{"compound": "MgSiO3", "space_group": "C2/m, #12", "method": "r²SCAN", "remark": "doubtful: it includes the strain energy of another functional's geometry", "ΔE_f [eV per atom]": -2.9, "measured": "MgSiO3 (I): formation enthalpy = -1548.9 kJ/mol, or -3.2107 eV/atom (298.15 K, HF solution calorimetry)"}
{"compound": "MgGaAlSe4", "space_group": "I-4", "system": "at 1 GPa", "method": "LDA", "electron effective mass [m_0]": 0.19}
{"compound": "W6Ag", "space_group": "Fmmm", "method": "GGA-PBEsol", "ΔE_f [eV per atom]": 0.2}
{"compound": "SrCaNi4As4", "space_group": "C2/m, #12", "method": "SevenNet-0 (machine-learned potential)", "ΔE_f [eV per atom]": -0.7}
{"compound": "LaVO3", "space_group": "Pm-3m", "method": "GGA-PBEsol", "remark": "doubtful", "electron spin polarization in an energy window around E_F [%]": 22.65, "largest local magnetic moment (spin contribution) [μB]": 0.383, "measured": "LaVO3 (phase not stated): ordered moment = 1.31 μB (for V, 4.2 K)"}
{"compound": "CoCu2In", "space_group": "P4mm, #99", "method": "GGA-PBEsol", "ΔE_f [eV per atom]": 0.1}
{"compound": "ordered Hf0.5Zr0.5N", "space_group": "Pmma, #51", "method": "GGA-PBE", "remark": "doubtful: it includes the strain energy of another functional's geometry", "E − E(P-6m2 ordering) [meV atom⁻¹]": 1.724}
{"compound": "GeSb2Se4", "space_group": "I-4m2, #119", "method": "PET-MAD-S 1.6 (machine-learned potential)", "average volume per atom [Å³/atom]": 26}
{"compound": "Sc2GaN3", "space_group": "P-3m1", "method": "HSEsol", "theoretical direct gap E_g,dir [eV]": 3.163}
{"compound": "Ge3Si3N8", "space_group": "Pm", "system": "-1% biaxial strain in the (001) plane", "method": "GGA-PBE", "electron effective mass [m_0]": 0.37}
{"compound": "ordered W0.6Mo0.4", "space_group": "C2/m, #12", "system": "+1% biaxial strain in the (010) plane", "method": "GGA-PBE", "average volume per atom [Å³/atom]": 16}
{"compound": "ordered Ga0.5Al0.5P", "space_group": "P3m1, #156", "system": "-1.5% uniaxial strain along [0001]", "method": "GFN1-xTB (tight binding)", "E_strain [meV atom⁻¹]": 2.073, "uniaxial stress (+ tensile, − compressive) [GPa]": -2.005}
{"compound": "NbGe2", "space_group": "I4/mmm, #139", "system": "on the lattice of NbSi2", "method": "GGA-PBEsol", "D(E) averaged from about 0.2 eV below to about 0.2 eV above E_F [states/eV per atom]": 0.286, "mean magnitude of the group velocity on the Fermi surface [10⁵ m/s]": 7.196}
{"compound": "CSiO4", "space_group": "P-6m2", "method": "r²SCAN", "average volume per atom [Å³/atom]": 13}
{"compound": "ordered Ge0.375Si0.625", "space_group": "P3m1, #156", "system": "-1% biaxial strain in the (0001) plane", "method": "GFN1-xTB (tight binding)", "lowest zone-center optical phonon frequency (negative if imaginary) [cm^-1]": 53.09}
{"compound": "Cs4HfGeCl12", "space_group": "R-3m, #166", "method": "LDA", "electron effective mass [m_0]": 1.01}